DFT results

With DFT (r2SCAN), we obtain for LiVAs (Pnma) a largest atomic moment of 2.18 μB, a magnetisation of 0.00 T, a size of the spin polarisation at Fermi level of 0.0 % and a lead of parallel spins over the best other order of -83.3 meV per magnetic atom.